LAK on r2SCAN geometries gives an O atom (bonded to 1 In, 1 Ga and 2 Zn; 3.96 Å from the defect) at interstitial H (charge +1; as a hydroxyl; nearest metals Zn at 2.3 Å, Ga at 2.4 Å, Zn at 2.8 Å, In at 3.0 Å and Ga at 3.1 Å) in non-crystalline InGaZnO₄ (remark: such values missed their lab check; a learned potential made the glass; the structure isn't a minimum in HSE06; includes a lasting rearrangement of the glass) a ¹⁷O quadrupole coupling constant (C_Q) of -3.48 MHz.